Crystal, Space group, Theory, Result
Bi6CaIn3Sr2, #12, r²SCAN, ΔE_f -0.5 eV/atom
Cu3Pd, #139, HSE06, lowest zone-centre optic mode frequency (negative when imaginary) 142.7 1/cm